{"compound": "t-phase (P42/nmc) Hf0.5Zr0.5O2(100) capacitor with shorted top and bottom W(110) electrodes", "system": "8 cation planes thick, ordered alloy, clamped to the polar phase's lattice, pseudocubic indices, fourfold axis in the plane along the polar phase's long axis, bcc W strained to fit the film, abrupt single-domain model", "method": "LDA on r²SCAN+rVV10 geometries", "remark": "not checked against measurements", "magnitude of the out-of-plane electric field in the film [MV/cm]": 0.1}
{"compound": "a shorted capacitor of polar (Pca21) Hf0.5Zr0.5O2 (001) between Mo(110) electrodes", "system": "8 cation planes thick, ordered alloy, bcc Mo strained to fit the film, abrupt single-domain model, polarization counted from cubic fluorite, with Nb in place of all the outermost cations and 1/2 O added for each outermost cation at its top interface, polarized toward the top interface", "method": "RPBE on r²SCAN+rVV10 geometries", "remark": "not checked against measurements", "through-thickness electric field in the film (positive along P, negative against it) [MV/cm]": -0.1}
{"compound": "a shorted capacitor of tetragonal (P4mm) BaTiO3 (001) between SrO-ended SrRuO3(001) electrodes", "system": "17 cation planes thick, ending in TiO2, cubic perovskite SrRuO3 strained to fit the film, abrupt single-domain model", "method": "r²SCAN+rVV10", "remark": "not checked against measurements", "through-thickness electric field in the film (positive along P, negative against it) [MV/cm]": -2.2}